Compound; Case; Theory; Remark; Result
Si substituting for Ni at the Σ3 (112)[1-10] symmetric tilt grain boundary in CsCl-type NiAl; one solute atom per 0.80 nm²; DFT-PBEsol; not checked against measurements; Δ(2γ_int) per solute atom in the Rice-Wang model, solute at its most stable site on either fracture surface (negative = embrittling) -1.71 eV
Nb at the [1-210](10-12) STGB in hcp Ru (tilt axis [1-210], boundary plane (10-12)); solute coverage of one atom per 0.69 nm²; RPBE; only its sign in r2SCAN was checked against measurements; Δ(2γ_int) per solute atom in the Rice-Wang model, solute at its most stable site on either fracture surface (negative = embrittling) 0.09 eV
ruthenium at the coincidence-lattice interface between the (001) faces of Cu and TiN; 1 solute per 0.83 nm², 13:9 surface unit cell match, twist angle 33.7°, TiN strain 1.5% and 1.5%; DFT-r2SCAN; "this method missed its lab check; an idealized interface, with no sites tried inside the TiN"; "ΔW_sep per solute atom (Rice-Wang), solute on the Cu fracture surface, negative for embrittlement 1.36 eV; ΔW_sep (solute on the Cu fracture surface) 0.26 J/m^2"
As substituting for Si at the (101) twin boundary in MnP-type NiSi; one solute atom per 1.01 nm²; DFT-PBEsol; "not checked against measurements; the fracture surfaces are metastable"; change in Griffith work of interfacial separation per solute atom (Rice-Wang, negative if embrittling), solute kept at the site where cleavage finds it -0.96 eV
O at the Σ7 (321)[-111] symmetric tilt grain boundary in bcc Mo; one solute atom per 0.93 nm²; DFT-r2SCAN; only its sign was checked against measurements; "change in Griffith work of interfacial separation per solute atom (Rice-Wang, negative if embrittling), solute kept at the site where cleavage finds it -1.45 eV; solute-induced change in work of separation, without solute migration to a more stable surface site -0.25 J/m^2"
Ru-site Ti at the [1-10] symmetric tilt Σ3 (111) grain boundary in CsCl-type RuAl; solute coverage of one atom per 0.62 nm²; DFT-PBEsol; "not checked against measurements; the fracture surfaces are metastable"; Δ(2γ_int) per solute atom in the Rice-Wang model, solute at its most stable site on either fracture surface (negative = embrittling) -2.17 eV
Si-site Cl at the (131) twin boundary in the C54 phase of TiSi2; A = 0.73 nm² per solute, unit cell set with c > b > a; RPBE; not checked against measurements; Δ(2γ_int) per solute atom in the Rice-Wang model, solute at its most stable site on either fracture surface (negative = embrittling) -3.29 eV
Mg substitution for Si at the (112)[1-10] symmetric tilt GB in C11b-type MoSi2; solute coverage of one atom per 0.82 nm²; RPBE; not checked against measurements; Δ(2γ_int) per solute atom in the Rice-Wang model, solute at its most stable site on either fracture surface (negative = embrittling) -0.22 eV
Mn at the Cu(111)/h-BN interface (coherent, 2 BN layers); 1 solute per 0.66 nm², 1:1 surface unit cell match, twist angle 0°, BN strain 0.7% and 0.7%; r2SCAN+rVV10; "the same calculation in r2SCAN missed its lab check; an idealized interface, with no sites tried inside the BN; includes a transfer of charge that parted faces wouldn't have"; "ΔW_sep per solute atom (Rice-Wang), solute on the BN fracture surface, negative for embrittlement 3.32 eV; W_sep(segregated) − W_sep(clean) per unit area, solute on the BN fracture surface 0.81 J/m^2"
interstitial B at the (211) twin boundary in C11b WSi2; one solute atom per 0.85 nm²; RPBE; not checked against measurements; Δ(2γ_int) per solute atom in the Rice-Wang model, solute at its most stable site on either fracture surface (negative = embrittling) -0.96 eV
Ag segregated at the Σ5 (310)[001] symmetric tilt grain boundary in fcc Cu; solute coverage of one atom per 0.81 nm²; RPBE; only its sign in r2SCAN was checked against measurements; change in Griffith work of interfacial separation per solute atom (Rice-Wang, negative if embrittling), solute kept at the site where cleavage finds it 0.06 eV
Zn at the coincidence interface of Cu(111) with two sheets of graphene; one solute atom per 0.66 nm², matched at 12:13 surface cells, rotated by 16.1°, graphene strained by -1.5% and -1.5%; rev-vdW-DF2; "the same calculation in r2SCAN missed its lab check; an idealized interface, with no sites tried inside the graphene"; ΔW_sep per solute atom (Rice-Wang), solute on the Cu fracture surface, negative for embrittlement -0.04 eV